Simulation summary

When Ca4GeSeS4 (No. 12) is calculated with r2SCAN+rVV10, the volume is 22.7 Å³ per atom.
When LaWO4 (No. 63) (non-spin-polarized) is calculated with r2SCAN, the volume is 13.8 Å³ per atom.